Calculated properties

Task: estimate the r²SCAN result for trigonal scandium sulfide Sc2S (P-3m1).
Answer: lowest optical phonon frequency at Γ (imaginary shown as negative) 177.8 cm⁻¹

Task: estimate the r²SCAN result for monoclinic Cu2ZnIn2Se2S3 (Cm).
Answer: crystallographic density Dx 5.070 g/cc, ⟨dNN⟩ 2.365 angstrom, a 20.64 angstrom, unit-cell edge length b 3.982 angstrom, c-axis length 5.597 angstrom and β angle of the conventional unit cell 105.6 °

Q: What does optB88-vdW give for Au4S4I3Br (P1) (remark: doubtful: the gap is so narrow that the bands may be inverted)?
A: The me* is 0.58 m_e.

Task: estimate the GGA-PBEsol result for SrRh3Sn2 (P6mm).
Answer: lowest optical phonon frequency at Γ (imaginary shown as negative) 38.48 cm⁻¹

Q: What does SCAN+rVV10 give for tetragonal Mo-Nb-W compound MoNb2W3 (P4/mmm)?
A: The atomic volume is 16.2 Å^3/atom.

Q: What does GGA-PBEsol give for orthorhombic GeGa2O4 (Ama2) (remark: without LO-TO splitting)?
A: The ω_max(Γ) is 820 cm⁻¹.

Task: estimate the MACE-MPA-0 (machine-learned potential) result for cubic K4Ba4AsP3 (P-43m).
Answer: ΔH_mix relative to KBaP (F-43m) and KBaAs (F-43m) 1.225 meV atom⁻¹

Task: estimate the GGA-PBEsol result for tetragonal lithium uranium oxide Li3UO4 (I4/mmm).
Answer: a 4.442 angstrom, c-axis length 8.377 angstrom, crystallographic density Dx 6.486 g/cc and ⟨dNN⟩ 2.071 angstrom

Q: What does r²SCAN give for trigonal beryllium cadmium telluride BeCd3Te4 (P3m1)?
A: The formation energy per atom is -0.47 eV atom⁻¹.

Q: What does HSE give for Ni4GeSi (P4/mmm) (remark: without LO-TO splitting)?
A: The ω_max(Γ) is 419 cm⁻¹.

Q: What does HISS give for tetragonal Fe-Pt-Hg compound FePt2Hg (P4/mmm)?
A: The magnetic moment is 1.04 μB per atom.

Task: estimate the SevenNet-l3i5+D3(BJ) (machine-learned potential) result for orthorhombic aluminum niobium oxide AlNbO4 (Cmmm).
Answer: formation energy per atom -2.72 eV atom⁻¹